According to OFR2, MoRuSi (P-6m2) has a calculated band gap Eg of 0.00 eV.
At the r²SCAN+D3(BJ) level, CH3N3O2S (P-1) (at 0.5 GPa) shows a calculated smallest valence-to-conduction band gap at the same k-point of 4.600 eV.